First-principles data

## Pr3ErO6 in R-3
r2SCAN results
average volume per atom: 16.9 A^3/atom

## tetragonal ordered Hf<sub>0.5</sub>Ti<sub>0.5</sub>N in #123, dilute Ge impurity
r2SCAN results
enthalpy of solution of Ge substituting for N: 2.93 eV
enthalpy of solution of Ge substituting for N at the solubility limit: 3.45 eV
ΔV per Ge-for-N substitution: 14.0 Å3

## monoclinic Mg<sub>2</sub>HgSe<sub>3</sub> in #9
r2SCAN results
calculated density: 4.93 g/cm^3
decomposition energy (negative if stable): 14 meV/atom
atomisation energy per atom: 2.97 eV/atom

## monoclinic MgMo<sub>2</sub>O<sub>7</sub> in #14
HSE06 results
static k value: 5.7